Task: estimate the LDA on r2SCAN geometries result for the ISF lying in the (111) plane of AlSb [F4̄3m] (under 3% compressive strain along the plane's normal, counting the work against that constant stress).
Answer: −eΔφ across the fault, going toward the cation face (φ = electrostatic potential) 0.010 eV

Task: estimate the B2GP-PLYP-D3(BJ)//ωB97X-D3(BJ) result for the gas-phase dissociative ionization e⁻ + SnCl3(NEt2) → SnCl3 + NEt2⁺ (rearranged) + 2 e⁻ (remark: not checked against measurements).
Answer: thermochemical reaction threshold ΔE(0 K) 7.67 eV

Q: What does DFT (r2SCAN) give for LiNbO₃ [R3c] (LiNbO3-type structure, in shear on (11-20) along [1-100], other stresses relaxed)?
A: The stiffness of the softest long-wavelength acoustic mode at a shear strain of 15.8% is 10.9 GPa.

Task: estimate the PBEsol ΔSCF on HSE06 geometries result for an O atom (bonded to 2 Ga at 1.90 Å and 1 Hf at 2.08 Å; at the interface) in a stack of HfO2 on Ga-terminated GaAs(001) (remark: atoms' shifts narrowly missed their lab check; one small model of the interface).
Answer: O 1s core-electron binding energy shift (ΔCEBE), with the a-HfO₂ interior average set to zero 0.29 eV, initial-state component of the oxygen 1s chemical shift from the mean peak position inside the amorphous HfO₂ 0.63 eV and electronic relaxation contribution to the O 1s BE shift from the average over interior oxygen atoms of the amorphous HfO₂ -0.34 eV

Q: What does detailed balance with unit sticking on optB88-vdW//rev-vdW-DF2 give for Ru(C2H5)Cp(CO)2 adsorbed on Ru(10-11) (remark: the same calculation in rev-vdW-DF2 missed its lab check on binding energies; some starts fell apart, so it may be short-lived)?
A: The log10(k_des/s⁻¹) at 200 °C is -13.9, the log10(k_des/s⁻¹) at 300 °C is -8.0 and the log10(k_des/s⁻¹) at 400 °C is -3.9.

Task: estimate the DFT (r2SCAN) result for an In atom (with a share of the trapped electrons; neighbours O at 2.11, 2.12, 2.26 and 2.41 Å; nearest metal Ga at 2.64 Å; 4.52 Å from the defect) at interstitial H (charge -1; as a hydroxyl; nearest metals Ga at 2.4 Å, Zn at 2.6 Å, In at 2.8 Å, Ga at 3.1 Å and Zn at 3.3 Å) in amorphous InGaZnO4 (remark: a learned potential made the glass; metals trap two of the electrons, and in HSE06 such forms are almost never as stable as charge +1; includes a lasting rearrangement of the glass).
Answer: additional s electron count in the atom's sphere compared with its defect-free value 0.09

Q: What does r2SCAN+rVV10 give for bis(tert-butylimido)bis(dimethylamido)molybdenum adsorbed on a full inhibitor layer of acetylacetone (enol) (bound by Hacac → C5H7O2* + ½ H2; 3.4 per nm²) on clean TiN(100) (1.78 nm² cell) (remark: not checked against measurements; its electronic state is in doubt)?
A: The non-dissociative adsorption energy (negative if bound) is -0.81 eV.

Q: What does r2SCAN+rVV10 give for the reaction O-H* + MoCl5 → O-MoCl4* + HCl at a full inhibitor layer of 2,2,6,6-tetramethyl-3,5-heptanedione (enol) (bound by Hthd + OH* → C11H19O2* + H2O; 1.4 per nm²) on amorphous SiO₂ film surface with an areal OH density of 4.1/nm² (1.45 nm² cell) (remark: one patch of a glass that a learned potential made; the reference layer relaxed to a lower form; the slab has a lower form)?
A: The Bader charge of the reacting Mo atom at the transition state is 2.23 e and the Bader charge of the reacting Cl atom at the transition state is -0.54 e.